Calculated properties

Compound; System; Method; Effective coordination number of phosphorus; Mean bond distance of P to its bonded neighbours [Å]
layered hexagonal (held flat) Al0.75Sc0.25N with P on 8.33% of the anion sites; zero pressure, one Al36Sc12P4N44 SQS; r2SCAN+rVV10; 4.7; 2.335
wurtzite-type Al0.67Sc0.33N containing 8.33 at.% substitutional phosphorus on an anion basis; zero pressure, one Al32Sc16P4N44 SQS; r2SCAN+rVV10; 4.4; 2.393
wurtzite-type Al0.75Sc0.25N containing 4.17 at.% substitutional phosphorus on an anion basis; zero pressure, one Al36Sc12P2N46 SQS; r2SCAN+rVV10; 4.2; 2.341